Calculated properties

## rock-salt strontia
MACE-MPA-0+D3(BJ) (machine-learned potential) results
ΔE_f: -3.0 eV atom⁻¹
experiment: formation enthalpy -590.4 kJ/mol (298 K)

## Al1 Na2 Te4 Ti1 (P-3m1), m/n superlattice, m = 2, n = 2
r²SCAN results
volume per atom: 27 Å3/atom

## VPt2Ga (P63/mmc)
r²SCAN results
remark: doubtful
volume per atom: 16 Å3/atom

## PtRhCo8 (P21/m), 2 + 2 superlattice
r²SCAN results
net magnetic moment μ: 1.6 μB/atom

## CaLaCu2Si2Ge2 (Amm2), 1 + 1 superlattice
vdW-DF3-opt2 results
density of states within about 0.4 eV of the Fermi energy: 0.327 states/eV per atom

## ordered Mg0.5Zn0.5S (P3m1), m/n superlattice, m = 2, n = 2
PBEsol results
conduction-band effective mass: 0.21 m₀

## SrNiCuGe (P63mc)
r²SCAN results
volume per atom: 20 Å3/atom

## Ag1 Cd1 Na1 Se2 (P3m1)
RPA@r2SCAN results
ΔE_f: -0.7 eV atom⁻¹

## ordered Mo0.5W0.5PtPd (Pmm2), m/n superlattice, m = 2, n = 2
r²SCAN results
volume per atom: 15 Å3/atom

## GdErB3C2 (Amm2), 1 + 1 superlattice
HSE06 results
density of states within about 0.4 eV of the Fermi energy: 0.219 states/eV per atom
spin polarization near E_F: 5.07 %
largest local magnetic moment (spin contribution): 6.976 μB

## Cr2 Te4 Ti1 (C2/m)
PBEsol results
net magnetic moment μ: 0.9 μB/atom

## Mn1 Pt1 S4 (C2/m)
r2SCAN+rVV10 results
ΔE_f: -0.7 eV atom⁻¹

## Co1 Mn3 (P-6m2)
PBEsol results
length of lattice vector a: 2.445 Å
c-axis length: 7.850 Å
crystallographic density D_x: 9.145 g/cm³
⟨d_NN⟩: 2.413 Å
average bond length from Co to its 12 closest atoms: 2.427 Å

## BaSrCaIn2Sb4 (Cm), 1 + 1 superlattice
r²SCAN results
density of states within about 0.4 eV of the Fermi energy: 0.203 states/eV per atom

## B4 Ir3 Pu2 Rh3 (P6/mmm), m/n superlattice, m = 1, n = 1
PBEsol results
crystallographic density D_x: 15.05 g/cm³
⟨d_NN⟩: 2.284 Å
length of lattice vector a: 5.589 Å
c-axis length: 5.778 Å
average bond length from Rh to its 4 closest atoms: 2.160 Å
average bond length from Ir to its 4 closest atoms: 2.171 Å

## In1 Mg2 Nb2 Ti1 (Amm2), m/n superlattice, m = 1, n = 1
PBEsol results
density of states within about 0.4 eV of the Fermi energy: 0.972 states/eV per atom

## Cu2 Mg1 Se4 Sn1 (P-42m)
r²SCAN results
R(589 nm): 22.72 %
refractive index at 589 nm: 2.585
extinction coefficient k at 589 nm: 0.727
refractive index at 193 nm: 2.425
extinction coefficient k at 193 nm: 1.835

## Nb6TeS (F4132), 2 + 2 superlattice
r2SCAN+SOC results
density of states within about 0.4 eV of the Fermi energy: 0.562 states/eV per atom

## Y4C2SeS (R3m), 2 + 2 superlattice
r²SCAN results
conduction-band effective mass: 0.30 m₀

## Sb1 Sn1 V2 (Pmmm), m/n superlattice, m = 1, n = 1
LDA results
density of states within about 0.4 eV of the Fermi energy: 0.779 states/eV per atom

## C1 Cr1 Hf1 N1 (I-4m2), m/n superlattice, m = 1, n = 1
LDA results
density of states within about 0.4 eV of the Fermi energy: 0.550 states/eV per atom
spin polarization near E_F: 35.87 %
largest local magnetic moment (spin contribution): 2.014 μB
magnetocrystalline anisotropy energy (positive for an easy axis): -0.028 meV atom⁻¹
magnetocrystalline anisotropy energy density (positive for an easy axis): -0.452 MJ/m³
m_L (most magnetic element): -0.013 μB

## Br1 Cu1 I1 Na1 (P3m1)
r²SCAN results
conduction-band effective mass: 0.25 m₀

## Ge4 La2 Pd1 Pt1 (Amm2), m/n superlattice, m = 1, n = 1
mBEEF results
calculated bandgap: 0.0 eV

## ordered CaZn0.5Cd0.5P (Cm), m/n superlattice, m = 1, n = 1
PBEsol results
bulk modulus B_0: 60 GPa